Computed values

Y2Re4SiGeC2 in Amm2, biaxially strained by +2.4% in the (001) plane / GGA-PBE / longest Y bond length in the first coordination shell: 3.447 Å / strain along the (001) plane normal: -1.935 %
YScN2 in C2/m, +0.8% strain applied along the [100] axis / GGA-PBEsol / longest Y bond length in the first coordination shell: 2.423 Å / average transverse strain: -0.158 %
LuYZrTa in Pmm2 / r2SCAN meta-GGA / longest Y bond length in the first coordination shell: 3.460 Å
Y3TaO7 in Cmcm, biaxially strained by +1% in the (001) plane / GGA-PBE / longest Y bond length in the first coordination shell: 2.661 Å / strain along the (001) plane normal: -0.672 %
Y2TaNbO8 in C222, +1.2% uniaxial strain along [001] / GGA-PBE / longest Y bond length in the first coordination shell: 2.168 Å / average transverse strain: -0.500 %
YLuSi2O7 in C2, -0.8% strain applied along the [001] axis / r2SCAN meta-GGA / longest Y bond length in the first coordination shell: 2.341 Å / average transverse strain: 0.278 %